First-principles data

## the reaction CH2CCH2* → CH2CCH* + H* on Ir(111)
RPBE//rev-vdW-DF2 results
forward activation barrier from the adsorbed reactant: 0.47 eV
transition-state energy relative to the gas-phase reactant: -1.10 eV

## CH2CHCHCO* + O* -> CHCHCHCO* + OH* on Rh (211)
rev-vdW-DF2 results
remark: this method missed its lab check
Ea relative to separately adsorbed reactants: 1.25 eV

## Cl at the coincidence interface of Cu(111) with Ru(0001), one solute atom per 0.72 nm², matched at 13:12 surface cells, rotated by 16.1°, Ru strained by -2.7% and -2.7%
DFT (r2SCAN) results
remark: not checked against measurements; an idealized interface, with no sites tried inside the Ru; the conductor would break within itself first
E_seg,FS (solute, bulk Cu substitutional site to Cu fracture surface, negative if bound): -3.81 eV

## amorphous InGaZnO4 (cooled at 3 K/ps), O atom (bonded to 1 In and 2 Ga; 2.92 Å from the defect) at an O vacancy holding two H (charge 0; as two H on metals; the missing O was bonded to 2 In and 1 Ga; nearest metals Ga at 1.9 Å, In at 2.0 Å, In at 2.5 Å, Zn at 3.1 Å and Ga at 3.4 Å)
HSE06 on r2SCAN geometries results
remark: such values missed their lab check; a learned potential made the glass
¹⁷O C_Q: 6.54 MHz

## amorphous TiO2 surface bearing 4.1 OH groups per nm², H2O adsorbed on a full inhibitor layer of 3-hexyne (bound by hexyne + H* → C6H11*; 2.7 per nm²), 1.46 nm² surface unit cell, gas-phase pressure of 10 Pa
transition-state theory on optB88-vdW//r2SCAN+rVV10 results
remark: r2SCAN+rVV10 missed its lab check on layers' densities and losses; one patch of a glass that a learned potential made
log10 of the equilibrium site occupancy (fraction of sites) by the intact molecule at 250 °C, neglecting reactions: -4.9

## amorphous In-Zn oxide (In:Zn = 1:1), O atom (bonded to 1 In and 3 Zn; 2.44 Å from the defect) at interstitial H (charge -1; as H on metal; nearest metals Zn at 1.7 Å, In at 1.8 Å, Zn at 2.7 Å, Zn at 2.8 Å and Zn at 2.8 Å)
DFT (r2SCAN) results
remark: not checked against measurements; a learned potential made the glass; usually not the lowest form at this charge; without the cell's charged background, about 0.2 eV higher per unit of positive charge; with the core hole its sign may differ
initial-state O 1s core-level binding energy shift relative to the O average in the defect-free film: -0.02 eV
initial-state O 1s core-level binding energy shift relative to the same atom in the defect-free structure: -0.20 eV

## zinc-blende Si0.5Ge0.5, Ge vacancy neighboring the Si vacancy, an ordered alloy, charge +1, spin 1/2, about Cs symmetry, nucleus: Si with 4 Ge at 2.39 to 2.43 Å, 3.92 Å from the atom with the most spin, mean of 2 alike
r2SCAN on HSE06 geometries results
site spin magnetisation (Voronoi-cell integration): 0.012 electrons

## reaction IrF(CO)3(g) → IrF(CO)2(g) + CO(g)
PBE0-D3(BJ)//ωB97X-D3(BJ) results
remark: not checked against measurements
0 K bond dissociation energy: 1.48 eV

## β-Si3N4(0001) terminated with 6.0 NH2 and 6.0 NH per nm², at an adsorbed HF coverage of 4.0 per nm², reaction HF(g) → HF(surface, split or whole), lateral cell area of 1.50 nm²
HSE06//r2SCAN+rVV10 results
remark: not checked against measurements
mean differential reaction energy over the range from zero to this coverage: -1.04 eV
mean reaction energy between 2.7 nm⁻² and this coverage: -1.02 eV

## MnP-type NiSi, Ir-on-Ni substitution
DFT-PBEsol results
remark: not checked against measurements
trace of the relaxation volume tensor: 6.1 Å^3
slope of the defect formation energy versus biaxial strain in the (001) plane (tensile positive): -40 meV/%
slope of defect formation energy vs. axial tensile strain, uniaxial stress in the [100] direction: -27 meV/%

## α-cristobalite SiO2(101) with OSiMe3 and OH coverages of 2.4 and 2.4 nm⁻², surface Si atom (bonded to O and 3 C; 1.4 Å below the surface's top heavy atom; one of 4 alike)
r2SCAN ΔSCF on r2SCAN+rVV10 geometries results
remark: its lab check passed, but had no case like this; one of several forms of this termination
Si 2p3/2 core-electron binding energy (CEBE) relative to vacuum after calibration to a single measured line: 105.70 eV
ΔEB(Si 2p3/2) relative to the substrate line: -2.14 eV
Si 2p3/2 CLS in the initial-state approximation, relative to the substrate peak: -1.86 eV
core-hole screening contribution to the Si 2p3/2 BE shift relative to the substrate signal: -0.28 eV

## amorphous indium gallium zinc oxide with an atomic ratio of In:Ga:Zn = 1:1:2, O atom (bonded to 1 In, 1 Ga and 1 Zn; 3.11 Å from the defect) at an O vacancy holding two H (charge +2; as one H on metal and a hydroxyl; the missing O was bonded to 1 In, 1 Ga and 2 Zn; nearest metals In at 2.0 Å, Zn at 2.2 Å, Zn at 2.4 Å, Ga at 2.6 Å and Zn at 3.5 Å)
DFT (r2SCAN) results
remark: such values missed their lab check; a learned potential made the glass; includes a lasting rearrangement of the glass
¹⁷O C_Q: 4.46 MHz
η (EFG): 0.04

## single interstitial Pb atom in a-InGaZnO4, total cell charge +2, mean over cells of the lowest-energy site
DFT (r2SCAN) results
remark: a learned potential made the glass
net Bader charge of Pb: 1.43 e
total magnetization: 0 μ_B

## [Si(H2SiO4)(OH)3]- in aqueous media, tetrahedral, singlet, ligand bound by 1 O, protonated at O ×2; ligand, in any protonation state: silicate
ωB97M-V/SMD//B3LYP-D4 with 12 explicit outer waters results
sum of IAO charges on the outer-shell water molecules: -0.09 e

## the gas-phase reaction SiH2I2 + NH3 → SiHI2(NH2) + H2
ωB97M(2)//PBE0-D3(BJ) results
reaction enthalpy at 298 K: -51.0 kJ/mol

## Mn-doped Σ5 (310)[001] symmetric tilt grain boundary in fcc Cu, substitutional (Cu replaced), solute loading 4.95 atoms per nm²
r2SCAN + Landauer transport results
remark: this method missed its lab check on pure metals' clean boundaries; the functionals differ widely on the added resistance; what a magnetic solute adds depends strongly on the functional; may not be converged
AR_↑: 0.304 fΩ m²
specific resistance of the spin-down channel: 0.505 fΩ m²

## clean (110) surface of molybdenum, reaction MoCl5 → MoCl5* (between the inhibitors) at a full inhibitor layer of pivalic acid (bound by tBuCOOH → C5H9O* + O* + ½ H2; 2.6 per nm²), lateral cell area: 1.54 nm²
optB88-vdW//r2SCAN+rVV10 results
remark: not checked against measurements; other bonds change too
reaction energy to the adsorbed products, relative to the separated reactants: -1.51 eV

## gaseous Zr(NEtMe), name: (ethylmethylamido)zirconium
ωB97X-D3(BJ) results
remark: a ground state's spin is unsure
interatomic distance d(Zr-N): 1.975 Å

## NV2 (#162), Cu-on-vanadium substitution
DFT (r2SCAN) results
remark: not checked against measurements
heat of solution of copper (references: bulk Cu and bulk V): 2.76 eV

## gas-phase dissociation SiCpH2⁻ (rearranged) → SiCpH + H⁻
ωB97M-V//ωB97X-D3(BJ) results
remark: not checked against measurements
dissociation energy at 0 K: 2.95 eV

## aluminum substituting for indium together with added hydrogen near the amorphous HfO2/amorphous In3GaZn2O8 interface, in the amorphous In3GaZn2O8, 6.9 Å away from interface 1
hybrid DFT (HSE06) results
remark: one site in one model; includes a wider rearrangement of the stack; not checked against measurements
passivation reaction energy referenced to H2 molecules, with the Fermi level at mid-gap of amorphous In3GaZn2O8 (negative = exothermic): -2.19 eV

## NO adsorbed on Al-terminated RuAl(100)
rev-vdW-DF2 results
shortest N-Al distance (adsorbate N, surface Al): 1.91 Å
shortest N-Ru distance (adsorbate N, surface Ru): 2.31 Å
shortest O-Al distance (adsorbate O, surface Al): 1.95 Å
r(N–O) within the adsorbate: 1.57 Å

## amorphous indium gallium zinc oxide with an atomic ratio of In:Ga:Zn = 1:3:6, Zn atom (bonded to 4 O; 2.71 Å from the defect) at interstitial H (charge -1; as a hydroxyl; nearest metals Zn at 2.4 Å, Zn at 2.4 Å, In at 2.6 Å, Zn at 2.7 Å and Zn at 2.7 Å)
DFT (r2SCAN) results
remark: not checked against measurements; a learned potential made the glass; metals trap two of the electrons, and in HSE06 such forms are almost never as stable as charge +1; without the cell's charged background, about 0.2 eV higher per unit of positive charge; with the core hole its sign may differ
initial-state Zn 1s core-level binding energy shift relative to the Zn average in the defect-free film: -0.30 eV
initial-state Zn 1s core-level binding energy shift relative to the same atom in the defect-free structure: -0.03 eV

## isolated system of one neutral potassium atom and one neutral chromium atom, in the lowest electronic state located
scalar-relativistic r2SCAN results
E(next) − E(lowest) for the electron configurations found at R = 2.4 Å: 0.78 eV
E(next) − E(lowest) for the electron configurations found at R = 2.6 Å: 0.70 eV
E(next) − E(lowest) for the electron configurations found at R = 2.8 Å: 0.64 eV